Calculated properties

According to DFT (PBEsol), FePt2 (space group I4/mmm, no. 139) has a DOS near E_F (about ±0.2 eV) of 0.776 states/eV per atom, a Fermi velocity averaged over the Fermi surface of 4.843 10⁵ m/s, a spin polarization near the Fermi level of -17.81 % and a maximum local spin moment of 2.984 μB. According to DFT (PBEsol), Ru2CoAl2(001) (space group I4/mmm, no. 139) (14.0 Å thick layer) has a DOS near E_F (about ±0.2 eV) of 0.838 states/eV per atom, a spin polarization near the Fermi level of -27.95 % and a maximum local spin moment of 1.898 μB.